Computed values

Compound	Symmetry	Theory	Remark	ω$_{max}$(Γ) [1/cm]
Ba$_2$Y$_2$Sn$_2$O	No. 139	MACE-MPA-0+D3(BJ) (machine-learned potential)	without LO-TO splitting	297